CsCeCdSe3 (Cmcm)
functional: r²SCAN+rVV10
average net Bader charge per Cs atom: 0.81 e
average net Bader charge per Ce atom: 1.80 e
average net Bader charge per Cd atom: 0.65 e
average net Bader charge per Se atom: -1.09 e

Np2MnIr3 (No. 166)
functional: r²SCAN
Ir 5d PDOS per atom integrated over occupied states: 7.9
centre of gravity of the occupied Ir 5d states with respect to the Fermi energy: -3.09 eV

Ti2ZnC (No. 166)
functional: r²SCAN
unscreened Drude plasma frequency ħω_p: 3.67 eV
minimum unscreened plasma energy over polarizations: 3.08 eV
ħω of the lowest plasmon: 16.21 eV
solar-weighted absorptance of an optically thick sample: 47 %
luminous transmittance T_lum for a 10 nm thin film: 32 %
hyperbolic spectral bandwidth Δ(ħω): 0.00 eV

Hf3Au4Ge2 (No. 189)
functional: HSE06
calculated E_gap: 0.00 eV

Zn2CoWO6 (No. 146)
functional: r²SCAN+U shifted to the HSE06 gap
static refractive index n(0): 2.24
clamped-ion dielectric permittivity ε(∞): 5.04
RI at 589 nm: 2.34
static electronic birefringence: 0.043
birefringence at a wavelength of 589 nm: 0.052
ν_d: 16

beta-ZrSi (Cmcm)
functional: r²SCAN
ε_2 at 3 eV excluding the intraband (Drude) term: 16
ε_2 at 5 eV excluding the intraband (Drude) term: 11

KH2S4 (No. 1)
functional: r²SCAN+rVV10 shifted to the HSE06 gap
static refractive index n(0): 2.11
clamped-ion dielectric permittivity ε(∞): 4.45
RI at 589 nm: 2.29
static electronic birefringence: 0.334
birefringence at a wavelength of 589 nm: 0.465
lowest photon energy with direct absorption coefficient α_dir ≥ 1 μm⁻¹: 2.74 eV

SrFe2O4 (No. 11)
functional: r²SCAN+U
Fe 3d PDOS per atom integrated over occupied states: 5.7
DOS-weighted average of E − E_VBM over occupied Fe 3d states: -5.78 eV
O 2p PDOS per atom integrated over occupied states: 5.2
DOS-weighted average of E − E_VBM over occupied O 2p states: -2.68 eV

LiRaPo2 (No. 129)
functional: r²SCAN+rVV10
formation energy from the elements: -1.23 eV per atom

Cu2AgZn2 (C2/m)
functional: r²SCAN
zz component of the Zn electric-field-gradient tensor in its principal axis system: 1.01 ×10²¹ V/m²
η of the EFG at Zn: 0.80
Zn quadrupolar coupling constant C_Q (absolute value): 2.97 MHz
highest-frequency Zn NQR line: 0.812 MHz

Au2SnBi (No. 160)
functional: r²SCAN+rVV10
hyperbolic spectral bandwidth Δ(ħω): 0.00 eV
mean imaginary part of the interband dielectric function from 800 to 2500 nm: 55

BaLaBiNiO6 (No. 1)
functional: r²SCAN+U
compression modulus: 130 GPa